Computed values

1. 4H-silicon carbide, relaxed from P63mc: r2SCAN (remark: doubtful: it includes the strain energy of another functional's geometry) energy difference ΔE with respect to the R3m phase -0.49 meV/atom